DFT results

Crystal & Symmetry & Case & Method & Magnetic moment per atom [Bohr magnetons per atom] \\
\hline
tetragonal CeAgAs$_2$ (cerium silver arsenide) & P4/nmm, no. 129 & (100) surface plane, 6.1 Å thick film & PBEsol+SOC & 0.1 \\
rhombohedral CsPrS$_2$ (cesium praseodymium sulfide) & R$\bar{3}$m, no. 166 & (11$\bar{2}$0) surface plane, 4.2 Å thick film & HSE06 & 0.5 \\
rhombohedral Co-Pd-Ni compound CoPdNi$_3$ & R3m, no. 160 & - & PBEsol & 0.8 \\
(001) monoclinic Mn-Co-Pt-Ni compound MnCoPt$_2$Ni$_2$ surface & P2/m, no. 10 & 6.3 Å thick film & LDA & 1.2 \\